| compound | symmetry | method | remark | ΔE$_{f}$ [eV per atom] |
|---|---|---|---|---|
| SrZn2O3 | Immm | DFT-HSE06 | - | -1.9 |
| NbZn$_{2}$Ag | No. 123 | r²SCAN+SOC | - | -0.1 |
| MgYAl4 | Immm | r²SCAN+rVV10 | doubtful: it includes the strain energy of another functional's geometry | -0.3 |
| Li2MgZnH6 | R3 | RPA@r²SCAN | - | -0.2 |
| ZnSn2 | C2/m | DFT (LDA) | - | 0.2 |
| TiZn$_{3}$Ga$_{3}$ | No. 166 | DFT-PBEsol | - | -0.2 |
| PtPdCu$_{6}$ | No. 123 | DFT-PBEsol | - | -0.1 |
| YInCO | P63mc | DFT-r2SCAN | - | -1.3 |